* LiSc2BiO6 (space group R3), neutral Bi vacancy, 40-atom cell, from the pure elements: HSE06 formation energy 9.4 eV
* tetragonal Y₄SiSe₃ (space group I4/mmm), V_Se⁰ (site 2 of 2), 32-atom cell, μi = μi(pure element): AM05 (remark: doubtful: it includes the strain energy of another functional's geometry) formation energy 4.2 eV
* cubic MgPtNiAl (space group F4̄3m), Al_Ni⁰, 32-atom cell, μi = μi(pure element): HSE06 (remark: doubtful: it includes the strain energy of another functional's geometry) formation energy 0.7 eV
* tetragonal Ba₂SrIn (space group P4mm), Cᵢ⁰, 32-atom cell, μi = μi(pure element): MS-PBEl (remark: doubtful: it includes the strain energy of another functional's geometry) formation energy 1.0 eV